r2SCAN+U predicts that monoclinic Ca2TiVO6 in P2_1/m has a valence-band separation E_v1 − E_v2 within the VBM spin channel of 1.50 eV.
r²SCAN gives rhombohedral LaY2ScIn4 in R-3m a lightness (L*) of 81, a color coordinate a* of 0.00, a color parameter b* of 0.00 and a C*_ab of 1.
r²SCAN gives LaGaGe2 in P4/mmm a Bader volume averaged over La sites of 20.9 Å³, a Bader volume averaged over Ga sites of 20.3 Å³ and a Bader volume averaged over Ge sites of 23.3 Å³.
HSE gives rhombohedral In5Cl9 in R-3c a theoretical minimum vertical gap between the valence and conduction bands of 3.71 eV and a theoretical E_g (with SOC) of 3.67 eV.
r2SCAN+rVV10 shifted to the HSE06 gap gives Cs3KIn2Cl6 in C2/m a n(0) of 1.77, a high-frequency dielectric constant of 3.14, a RI at 589 nm of 1.82, a Δn(λ → ∞) of 0.006, a birefringence value (Δn) at λ = 589 nm of 0.001 and an Abbe value of 21.
r²SCAN gives RbY(SeO3)Cl2 in P-1 a hole eff. mass (10° from c) of 5.9 m0, a hole effective mass at 6 degrees from the direction perpendicular to the bc plane of 7.6 m0 and an effective mass of holes at 2° to the b-axis of 12 m0.
r²SCAN gives triclinic RbNa5Be8O11 in P-1 a valence-band separation E_v1 − E_v2 of 0.00 eV.
r²SCAN gives triclinic CsMnTiS3 in P-1 a m_e* of 1.40 m0.
HSE predicts that monoclinic C14H18Cl4 in P2_1/c has a theoretical minimum vertical gap between the valence and conduction bands of 5.45 eV and a theoretical E_g (with SOC) of 5.36 eV.
HSE predicts that monoclinic C2H5K2NO5S2 in P2_1/c has a theoretical band-gap energy of 5.59 eV.
r²SCAN gives the 193Ir Mössbauer spectrum of tetragonal Ir2AgGa2 in P4/mbm a δ(Ir) relative to metallic Ir of -0.66 mm/s.
r2SCAN+rVV10 gives triclinic C9H7CrNO3 in P-1 a formation energy from the elements of -0.29 eV/atom.